{"compound": "bixbyite indium(III) oxide", "space_group": "Ia-3", "system": "fluorine interstitial neighboring a gallium dopant on an indium site, charge 0, spin 1/2, on the In site with 6 O at a mean 2.18 Å, about C1 symmetry, nucleus: In with 1 F at 2.14 Å and 6 O at 2.15 to 2.27 Å, 2.24 Å from the atom with the most spin", "method": "DD-PBE0 on HSE06 geometries", "remark": "the isotropic part lacks core polarization", "isotropic ¹¹⁵In hyperfine coupling a [MHz]": -50.1, "axial ¹¹⁵In hyperfine coupling b (A∥ = a + 2b) [MHz]": -1.08}
{"compound": "zinc-blende indium(III) phosphide", "system": "hydrogen interstitial neighboring a boron dopant on an indium site, charge 0, spin 1/2, about C3v symmetry, nucleus: In with 4 P at 2.55 to 2.56 Å, 6.29 Å from the atom with the most spin, mean of 3 alike", "method": "r2SCAN on HSE06 geometries", "remark": "this charge is never the stable one; the isotropic part lacks core polarization; in a test radical the isotropic part was over 25% off the all-electron value", "isotropic ¹¹⁵In hyperfine coupling a [MHz]": 31.8, "axial ¹¹⁵In hyperfine coupling b (A∥ = a + 2b) [MHz]": 3.20}
{"compound": "monoclinic IGZO", "space_group": "P2/m", "system": "missing indium atom neighboring a nitrogen dopant on an oxygen site, Ga and Zn ordered in rows, charge -1, spin 1/2, on the In site with 6 O at a mean 2.19 Å and the O site with 1 Ga and 3 In at a mean 2.15 Å, about C1 symmetry, nucleus: In with 5 O at 2.10 to 2.27 Å and 1 N at 2.23 Å, 2.23 Å from the atom with the most spin", "method": "PBEsol on HSE06 geometries", "remark": "this charge is never the stable one; the isotropic part lacks core polarization", "isotropic ¹¹⁵In hyperfine coupling a [MHz]": -119, "axial ¹¹⁵In hyperfine coupling b (A∥ = a + 2b) [MHz]": 3.57}